First-principles data

[r²SCAN0] ordered Si0.5Sn0.5 [P6_3mc]: computed bandgap energy = 1.8 eV
[PBEsol+SOC] PuGa2 [P6/mmm]: density of states within about 0.2 eV of the Fermi energy = 1.972 states/eV per atom, largest atomic spin magnetic moment = 4.704 μB, maximum absolute local orbital moment = 2.253 μB
[r²SCAN] CsTlMg2Sb2 [P-3m1]: computed min. direct gap = 0.910 eV
[EAM (force field)] Pd-Au compound PdAu2 [C2/m], -1.2% uniaxial strain parallel to [010]: cell volume per atom = 16 Å³ per atom
[r²SCAN] Ag2CuAsO4 [P1]: computed bandgap energy = 0.3 eV
[GGA-PBEsol] Ru-Cu-Al compound Ru2CuAl6 [C2/m], +1.2% uniaxial strain parallel to [100]: computed bandgap energy = 0.0 eV
[r²SCAN] scandium indium gallium nitride (Sc4In2GaN7) [I4mm], +1.6% uniaxial strain parallel to [001]: a = 3.194 Å, unit cell dimension c = 32.07 Å, calculated density = 5.860 g/cm^3, mean distance to the closest neighbouring atom = 2.211 Å, smallest first-neighbour distance of gallium = 2.133 Å, distance from Ga to its farthest first-shell neighbor = 2.259 Å
[HSE] indium gallium sulfide (InGaS3) [P6_1]: cell volume per atom = 24 Å³ per atom